Computed values

According to r2SCAN shifted to the HSE06 gap with spin–orbit coupling, YI3 [R-3] has a long-wavelength limit of the optical refractive index n_∞ of 2.09, a high-frequency dielectric constant ε_∞ of 4.35, an index of refraction at 589 nm of 2.18, a Δn (long-wavelength limit) of 0.027, a 589 nm birefringence of 0.037 and a constringence of 15.